First-principles data

With GGA-PBEsol, we obtain for GaAlPSb (space group No. 115) a volume per atom of 24.3 A^3/atom. Calculations on BeZn5Se6 (space group P3m1) with PET-MAD-S 1.6 (machine-learned potential) yield a bulk modulus K of 62 GPa. With GGA-PBEsol, we obtain for KCaI2Br (space group No. 1) (+2% (001) biaxial strain) (remark: without LO-TO splitting) a highest Γ-point phonon frequency of 193 cm⁻¹. Calculations on NiB (space group No. 63) with r²SCAN (remark: without LO-TO splitting) yield a highest Γ-point phonon frequency of 799 cm⁻¹.